Simulation summary

r²SCAN run on Sc3PtGa3Ge2 (P-62m) finished: quadrupole coupling size (Ga) = 25.5 MHz, highest NQR line (Ga) = 12.9 MHz, field gradient Vzz (Ge) = -9.86 ×10²¹ V/m², field gradient's asymmetry (Ge) = 0.00, quadrupole coupling size (Ge) = 46.7 MHz, highest NQR line (Ge) = 7.79 MHz
r²SCAN run on Sc5MgIr4 (P4/mmm) finished: absorption of a small sphere in water (400 to 700 nm) = 22 μm²/μm³, absorption of a small sphere in water (700 to 1350 nm) = 4.6 μm²/μm³
r²SCAN run on Ta4LaO12 (Im-3m, No. 229) finished: elastic constant (C11) = 475 GPa, elastic constant (C12) = 85.6 GPa, elastic constant (C44) = 81.9 GPa
r2SCAN+U run on NiSr2O3F (I4mm, No. 107) finished: states at the Fermi level per eV per atom of its element (Sr 4d) = 0.020, states at the Fermi level per eV per atom of its element (Ni 3d) = 0.31, states at the Fermi level per eV per atom of its element (O 2p) = 0.41, states at the Fermi level per eV per atom of its element (F 2p) = 0.015